First-principles data

formula	symmetry	system	functional	result
NaPtGa$_{2}$	R-3m	-	r2SCAN	theoretical density 7.75 g/cm³; decomposition energy ΔE$_{d}$ (compound minus competing phases) 25 meV atom⁻¹; E$_{coh}$ 3.61 eV atom⁻¹; N(E$_{F}$) 0.28 per eV per atom
Mg$_{2}$SnSiN$_{4}$	Pc	-	r2SCAN+rVV10	magnetization M 0.00 μB per atom
CuIn$_{3}$Se$_{5}$	Pm	-	r2SCAN+rVV10	enthalpy of formation -0.62 eV atom⁻¹
RbNaY2O4	P63mc	-	r2SCAN	theoretical density 4.67 g/cm³; E$_{coh}$ 5.65 eV atom⁻¹
Be7Al2C2N4	R-3c	(11-20) surface	r2SCAN	surface energy γ 1.92 J/m^2
Ti$_{7}$InAl$_{2}$B$_{8}$Sb	P3m1	-	r2SCAN	theoretical density 4.97 g/cm³; decomposition energy ΔE$_{d}$ (compound minus competing phases) 75 meV atom⁻¹; E$_{coh}$ 5.77 eV atom⁻¹; N(E$_{F}$) 0.27 per eV per atom
Gd$_{2}$Ir$_{3}$Si	R-3m	-	r2SCAN	magnetization M 2.38 μB per atom
CsNaLiAlO$_{3}$	Cc	-	r2SCAN	magnetization M 0.00 μB per atom
Ru$_{2}$ZrGe	Fm-3m	-	r2SCAN+rVV10	volume 15.1 Å^3/atom
TlSrVO$_{5}$	C2/c	-	r2SCAN	decomposition energy ΔE$_{d}$ (compound minus competing phases) 14 meV atom⁻¹
KNaBaBi3ReO13	P-3	-	vdW-DF-cx	volume 16.6 Å^3/atom
Nb2O4(CO3)	P-1	-	HSE06	calculated E$_{g}$ 4.03 eV
TiSeS	Imma	(001) surface	r2SCAN	surface energy γ 0.40 J/m^2
CsMgAs(001)	P4/nmm	-	HSE06, as a correction to r2SCAN+rVV10	E$_{vac}$ − E$_{VBM}$ (HSE06) 1.68 eV; hybrid-functional (HSE06) electron affinity at the most stable facet -0.06 eV
calcite-type AlBO$_{3}$	R-3c	neutral O vacancy (V$_\text{O}$)	r2SCAN	ΔM$_{tot}$ per vacancy 0.00 Bohr magnetons
ZnFe$_{2}$(SeO$_{4}$)$_{4}$	P-1	-	r2SCAN+U	volume 16.4 Å^3/atom